Simulation summary

InGaZnO4 (amorphous, low density, 5.53 g/cm³), 96 O atoms, non-defective cell, melt-quench realization 3; r2SCAN with semicore states (remark: such values missed their lab check; a learned potential made the glass); avg. ¹⁷O QCC magnitude (C_Q, all sites) 3.94 MHz; mean absolute ¹⁷O C_Q of the 54 OM3 sites (M = metal) 4.90 MHz; mean absolute ¹⁷O C_Q of the 40 OM4 sites (M = metal) 2.65 MHz